amorphous sp²-BN, reaction B-N + NH3 → B-NH2 + H-N of one molecule with one B-N bond, for one representative 1.46 Å B–N bond, attacked B coordinated by 3 N, leaving N by 3 B, at 106° and 128° to the breaking bond
functional: transition-state theory on r2SCAN+rVV10
remark: not checked against measurements; the glass is a bond-switching model; other bonds change too; may be several orders of magnitude too high; the highest of 2 saddles; no tunnelling or back reaction
log10 of the number of reactions per bond per second at 25 °C when equilibrated with the gas at 1 bar: -30.1